DFT results

Q: What does ωB97M-V//ωB97X-D3(BJ) give for the gas-phase dissociative electron attachment e⁻ + YCl2(NMe2) → YCl2 + NMe2⁻ (remark: not checked against measurements)?
A: The thermochemical threshold energy at 0 K is 3.34 eV.

Q: What does ωB97M-V//ωB97X-D3(BJ) give for the gas-phase dissociative electron attachment e⁻ + VH(vinyl)3 → V(vinyl)3 + H⁻ (remark: not checked against measurements)?
A: The thermochemical threshold energy at 0 K is 1.09 eV.